First-principles data

Ag2TaAsO6 (R-3)
functional: MACE-MPA-0 (machine-learned potential)
atomic volume: 11.5 Å³/atom

RbLaTa2O7 (P4/mmm)
functional: HSE06@PBE
calculated minimum direct band gap: 4.310 eV

bixbyite In2O3
functional: mBJ
calculated minimum direct band gap: 3.056 eV
expt.: band gap = 2.9 eV (bixbyite, direct)

MnSbO3 (C2/c), ferromagnetic
functional: r2SCAN
remark: doubtful: it includes the strain energy of another functional's geometry
enthalpy of formation: -1.69 eV per atom

Ga3AlN4 (Pm), at 15 GPa
functional: GFN1-xTB (tight binding)
atomic volume: 11.4 Å³/atom

Sn2GeSiO8 (Pmmm), +0.8% [100] uniaxial strain
functional: PBE
effective mass of electrons: 0.19 mₑ

NaH (Fm-3m), +2.4% uniaxial strain along [001]
functional: PBEsol
remark: doubtful
directional harmonic mean hole mass ⟨1/m_h*⟩⁻¹: 1.398 mₑ

NbMoSe4, sheet, +2.25% biaxial strain in its plane
functional: GFN1-xTB (tight binding)
density of states within about 0.2 eV of the Fermi energy: 0.790 states/eV per atom
strain energy per atom: 7.974 meV atom⁻¹
average in-plane stress σ_2D (+ tensile, − compressive): 1.610 N/m

BiInSe3, 2D sheet, under an in-plane biaxial strain of -1.6%
functional: PBE+SOC
remark: doubtful
ionization energy: 6.03 eV

Sc2O2Te (I4/mmm)
functional: r2SCAN
directional harmonic mean hole mass ⟨1/m_h*⟩⁻¹: 0.381 mₑ

GaAlO3 (Cm), +2.25% biaxial strain in the (001) plane
functional: PBE
remark: doubtful: it includes the strain energy of another functional's geometry
strain energy per atom: 0.357 meV atom⁻¹

CdI2, sheet
functional: PBE
softest optical mode frequency at q = 0 (negative if unstable): 45.39 cm⁻¹

Y2GeSiO7 (Cm), (001)-plane biaxial strain: +1%
functional: PBEsol
atomic volume: 13.6 Å³/atom

RhPtAl2 (P4/mmm), (001)-plane biaxial strain: -2.25%
functional: r2SCAN
density of states within about 0.2 eV of the Fermi energy: 0.516 states/eV per atom
mean Fermi velocity ⟨v_F⟩: 4.919 10⁵ m/s
strain energy per atom: 11.81 meV atom⁻¹
average of the two in-plane principal stresses (tension taken as positive): -0.805 GPa

WSSe, 2D sheet, +2% in-plane uniaxial strain perpendicular to the shortest lattice vector
functional: GFN1-xTB (tight binding)
calculated band-gap energy: 1.98 eV

L12 PdPt3
functional: PBEsol
density of states within about 0.2 eV of the Fermi energy: 1.790 states/eV per atom
G_Hill: 71.93 GPa
Young's modulus E in the Hill approximation: 198.2 GPa
C11: 338.8 GPa
C12: 234.8 GPa
C44: 89.42 GPa